Calculated properties

At the HSE level, BaLu2O4 (space group Pnma, No. 62) (spin-paired calculation) shows a computed minimum direct energy gap of 4.71 eV and a mass density of 8.78 g/cc.